Formula, Space group, System, Theory, Remark, Result
beta-gallia, -, "Re_Ga, charge +3, spin 1/2, on the Ga site with 6 O at a mean 2.00 Å, about Cs symmetry, nucleus: O with 1 Re at 1.89 Å and 2 Ga at 1.96 Å, 1.89 Å from the atom with the most spin", PBEsol on HSE06 geometries, -, "isotropic ¹⁷O hyperfine constant A_iso 1.35 MHz; axial component of the ¹⁷O hyperfine tensor, (A∥ − A_iso)/2 1.80 MHz; ¹⁷O NQCC 3.18 MHz; N↑ − N↓ in the atom's Voronoi cell -0.009 electrons"
monoclinic ZrO2, P21/c, "Ge on Zr's site next to Ti on Zr's site, charge +1, spin 1/2, about C1 symmetry, nucleus: O with 3 Zr at 2.06 to 2.16 Å, 2.78 Å from the atom with the most spin", r²SCAN on HSE06 geometries, "a lower, rearranged state exists; in a test radical the isotropic part was over 25% off the all-electron value", "isotropic ¹⁷O hyperfine constant A_iso -6.39 MHz; axial component of the ¹⁷O hyperfine tensor, (A∥ − A_iso)/2 -5.80 MHz"
monoclinic hafnium dioxide, "P21/c, No. 14", "(Ti_Hf + S_O) complex, charge +1, spin 1/2, on the O site with 3 Hf at a mean 2.08 Å, about C1 symmetry, nucleus: O with 3 Hf at 2.07 to 2.13 Å, 3.05 Å from the atom with the most spin", PBEsol on HSE06 geometries, this charge is never the stable one, "isotropic ¹⁷O hyperfine constant A_iso -4.68 MHz; axial component of the ¹⁷O hyperfine tensor, (A∥ − A_iso)/2 -4.19 MHz; ¹⁷O NQCC 1.58 MHz; N↑ − N↓ in the atom's Voronoi cell 0.030 electrons"
α-aluminium oxide, -, "(Ca_Al + C_O) complex, charge -1, spin 1, about C1 symmetry, nucleus: O with 3 Al at 1.81 to 1.98 Å and 1 Ca at 2.27 Å, 2.71 Å from the atom with the most spin", DD-PBE0 on HSE06 geometries, -, "isotropic ¹⁷O hyperfine constant A_iso -12.9 MHz; axial component of the ¹⁷O hyperfine tensor, (A∥ − A_iso)/2 -4.13 MHz; ¹⁷O NQCC 3.19 MHz; N↑ − N↓ in the atom's Voronoi cell 0.047 electrons"